## 4H-SiC [P63mc], started as P63mc (form 2)
PET-OMAD-S (machine-learned potential) results
E − E(P3m1): 0.82 meV atom⁻¹